Simulation summary

We ran DFT-r2SCAN on a neutral Ge vacancy in GeSi3C3Sn in Pm (32-atom cell) and found that its density of states within about 0.4 eV of the Fermi level is 0.089 states/eV per atom.

When the neutral Au self-interstitial in tetragonal Sr$_2$Au$_3$Zn$_4$Al in P$\bar{4}$m2 (30 atoms/cell) is calculated with DFT-PBEsol (remark: doubtful: it relaxed to a cell whose proportions differ from the given one's by over 8%), the density of states within about 0.4 eV of the Fermi level is 0.433 states/eV per atom.

We ran WC on tetragonal LaAuGa$_2$Al$_4$ in P4/mmm and found that its density of states within about 0.4 eV of the Fermi level is 0.269 states/eV per atom.

When rhombohedral CaPdCuZn in R3m is calculated with DFT-PBEsol, the density of states within about 0.4 eV of the Fermi level is 0.414 states/eV per atom.

We ran r²SCAN+SOC on tetragonal HfCo$_2$Ga in P4/mmm (remark: doubtful: the average over energy may be far from the value at the Fermi level itself, and can even change the other way) and found that its density of states within about 0.4 eV of the Fermi level is 0.644 states/eV per atom.

We ran DFT-PBEsol on a neutral vacant O site (next to 5 Mg and 1 Zn) in tetragonal Mg$_6$VZnO$_8$ in P4/mmm (32 atoms/cell) and found that its density of states within about 0.4 eV of the Fermi level is 0.073 states/eV per atom, its spin polarisation near the Fermi level is 84.56 %, its net spin moment of the cell is 5.979 μB and its largest spin moment on one atom is 2.261 μB.

When rhombohedral Ti$_{16}$Ta$_4$Al$_8$C$_{11}$Cl in R3m is calculated with DFT-r2SCAN, the density of states within about 0.4 eV of the Fermi level is 0.359 states/eV per atom.

We ran DFT-PBEsol on cubic LaY$_3$Po$_4$ in Pm$\bar{3}$m and found that its density of states within about 0.4 eV of the Fermi level is 0.685 states/eV per atom and its highest zone-centre vibration of the computed cell is 156.8 cm⁻¹.

We ran DFT-r2SCAN on W3ReS2Se6 in Pm and found that its density of states within about 0.4 eV of the Fermi level is 0.196 states/eV per atom.

When a neutral Ti-on-Mg antisite in Mg2TiIn3S8 in R-3m (28-atom cell) is calculated with DFT-PBEsol (remark: doubtful: the moment doesn't fit the electron count, so bands are partly filled on this k-mesh), the density of states within about 0.4 eV of the Fermi level is 0.380 states/eV per atom, the spin polarisation near the Fermi level is 52.39 %, the net spin moment of the cell is 3.51 μB and the largest spin moment on one atom is 0.876 μB.

We ran OFR2 on substitutional Ni on the Pd site (4-fold site) in tetragonal La$_2$Pd$_3$CuAl$_4$ in P$\bar{4}$m2 (1/12 substitution) and found that its density of states within about 0.4 eV of the Fermi level is 0.716 states/eV per atom.

We ran DFT-r2SCAN on a neutral O vacancy (site 1 of 4) in Mn3TeO8 in P2 (24-atom cell) and found that its density of states within about 0.4 eV of the Fermi level is 0.181 states/eV per atom, its spin polarisation near the Fermi level is 99.40 %, its net spin moment of the cell is 24 μB and its largest spin moment on one atom is 3.867 μB.

We ran DFT-r2SCAN on the neutral Pt self-interstitial in trigonal CuPtF$_6$ in P$\bar{3}$1c (48 atoms/cell) (remark: doubtful: the cells may differ in a second way, such as a distortion that only some of them made, so their differences needn't come from the stated change) and found that its density of states within about 0.4 eV of the Fermi level is 0.252 states/eV per atom.

We ran GAM on Ta7Mo in R-3m and found that its density of states within about 0.4 eV of the Fermi level is 1.113 states/eV per atom.

When neutral antisite Se on the Te sublattice (site 7 of 7) in trigonal Zr$_3$TiSeTe$_7$ in P3m1 (36 atoms/cell) is calculated with rVV10, the density of states within about 0.4 eV of the Fermi level is 0.472 states/eV per atom.

We ran DFT-HSE06 on trigonal Pd$_3$Au$_4$AgSn$_8$ in P$\bar{3}$m1 and found that its density of states within about 0.4 eV of the Fermi level is 0.294 states/eV per atom.

We ran r²SCAN-L on neutral antisite Sn on the Hf sublattice in monoclinic SnHf$_2$MoS$_8$ in C2/m (24 atoms/cell) and found that its density of states within about 0.4 eV of the Fermi level is 0.380 states/eV per atom.

We ran DFT-PBEsol on a neutral vacant O site (next to 1 Rh) in tetragonal Ba$_4$RhO$_6$ in I4/mmm (33 atoms/cell) and found that its density of states within about 0.4 eV of the Fermi level is 0.253 states/eV per atom.

When W substituting for Mo (11-fold site) in Mo3Al8 in C2/m (1 in 9) is calculated with DFT-HSE06 (remark: doubtful: the average over energy may be far from the value at the Fermi level itself, and can even change the other way), the density of states within about 0.4 eV of the Fermi level is 0.079 states/eV per atom.

When substitutional Bi on the Pt site in fct CoPt (1/16 substitution) is calculated with DFT-r2SCAN, the density of states within about 0.4 eV of the Fermi level is 0.750 states/eV per atom, the spin polarisation near the Fermi level is -64.26 %, the net spin moment of the cell is 38.12 μB and the largest spin moment on one atom is 2.184 μB.

We ran DFT-PBEsol on Y3Al2S6 in C2/m and found that its density of states within about 0.4 eV of the Fermi level is 0.471 states/eV per atom and its energy of mixing from Al5S6 and Y5S6 in the C2/m structure is 110.3 meV/atom.

We ran MVS on a neutral vacant Ca site in hexagonal Ca$_2$VIr$_3$ in P6$_3$/mmc (36 atoms/cell) and found that its density of states within about 0.4 eV of the Fermi level is 0.651 states/eV per atom.

When a neutral Te-on-Sn antisite in SnMoTe4 in P-6m2 (24-atom cell) is calculated with DFT (LDA), the density of states within about 0.4 eV of the Fermi level is 0.372 states/eV per atom.

We ran DFT-r2SCAN on neutral antisite Mn on the Pd sublattice in tetragonal MnPdAl$_2$ in P4/mmm (32 atoms/cell) and found that its density of states within about 0.4 eV of the Fermi level is 0.405 states/eV per atom, its spin polarisation near the Fermi level is -4.36 %, its net spin moment of the cell is 27.42 μB and its largest spin moment on one atom is 3.636 μB.